{"formula": "Be3ZnS3Se", "sg": "R3m", "case": "Sb substituting for Se, 1 in 4", "xc": "HSE06", "remark": "doubtful", "total magnetic moment per cell [Bohr magnetons]": 0.000, "largest local magnetic moment (spin contribution) [Bohr magnetons]": 0.000}
{"formula": "LiNiH3", "sg": "Pm-3m, cubic", "case": "neutral Ni vacancy (V_{Ni}), 40-atom supercell, referenced to the pure elements", "xc": "PET-OMat-S (machine-learned potential)", "E_f [eV]": 0.91}
{"formula": "Sc4Ag2ZnGa", "sg": "R-3m", "xc": "MACE-MPA-0 (machine-learned potential)", "isotropic shear modulus μ (Hill approximation) [GPa]": 33.18, "VRH Young's modulus [GPa]": 85.67, "single-crystal elastic constant C11 [GPa]": 125.3, "single-crystal elastic constant C12 [GPa]": 44.98, "single-crystal elastic constant C13 [GPa]": 33.79, "single-crystal elastic constant C33 [GPa]": 139.2}
{"formula": "CaCu2GeSe4 (100) surface", "sg": "I-42m, tetragonal", "case": "film 12.2 angstroms in thickness", "xc": "HSE06", "⟨dNN⟩ [angstrom]": 2.428, "geometric slab thickness excluding atomic radii [angstrom]": 11.94, "shortest nearest-neighbor distance [angstrom]": 2.343}
{"formula": "LiSb3O8", "sg": "P21/c", "case": "neutral O interstitial, 48-atom cell, from the pure elements", "xc": "optB88-vdW", "remark": "doubtful: it includes the strain energy of another functional's geometry", "E_f [eV]": 2.17}
{"formula": "VTa4NbC6", "sg": "P3m1", "xc": "LDA", "electronic DOS in a window of about ±0.4 eV centered on the Fermi energy [states/eV per atom]": 0.368}
{"formula": "AuI", "sg": "C2/m, monoclinic", "case": "free-standing 2D crystal, 1 monolayer", "xc": "sX-LDA", "VBM depth below vacuum [eV]": 6.07}
{"formula": "Mg5Rh6Bi (010) surface", "sg": "Cmmm, orthorhombic", "case": "film 19.8 angstroms in thickness", "xc": "PET-OMAD-S (machine-learned potential)", "γ_surf [J/m^2]": 1.71}